DFT results

The neutral Heᵢ defect in HgTl₂SnI₄ (C2/m) (24-atom cell) was studied in EV93, where its calculated largest eigenvalue gap in the neighborhood of the Fermi level equals 1.933 eV and its calculated ε(lowest unoccupied) − ε(highest occupied) equals 1.933 eV.
Within HISS, the Sc_Ti defect in TiPt₇ (C2/m) (1 in 4) is found to have a density of states within about 0.4 eV of the Fermi energy of 0.566 states/eV per atom.
Within mBEEF, W₅Si₃ (C2/c) is found to have a density of states within about 0.4 eV of the Fermi energy of 0.584 states/eV per atom.
The (100) facet of BaAg₂BSe₄ (I4̄2m) (17.0 Å film) was studied in DFT-r2SCAN, where its work function φ equals 5.28 eV.
Within HSE03, ZrTaSi (I4/mmm) is found to have a density of states within about 0.2 eV of the Fermi energy of 0.408 states/eV per atom.
Within DFT-HSE06, a 2D sheet of PbSnSSe (Pm) (2 layers) is found to have a calculated minimum direct band gap of 0.684 eV.
Within DFT-r2SCAN, Rh substituting for Co in MgIrCoAl (F-43m) (1 in 8) is found to have a substitution energy E_sub of -1.47 eV.
Within DFT-r2SCAN, Ta₆W₅Mo (Immm) is found to have a density of states within about 0.4 eV of the Fermi energy of 0.744 states/eV per atom.
Nb₂Te (P4/nmm) was studied in rev-vdW-DF2, where its density of states within about 0.4 eV of the Fermi energy equals 0.679 states/eV per atom.
Within MACE-MPA-0 (machine-learned potential), InAuNiSn (C2/m) (remark: without LO-TO splitting) is found to have a highest-frequency Γ mode without LO–TO splitting of 198 1/cm.
Within DFT-HSE06, the (110) facet of CdSn₄Se₅ (I4/mmm) (11.8 Å film) (remark: doubtful: this k-mesh is coarse for a metal) is found to have a CBM depth below vacuum of 3.45 eV.
Sn₄Ge₆SiC (Cm) was studied in DFT-HSE06, where its volume equals 23.9 Å³/atom.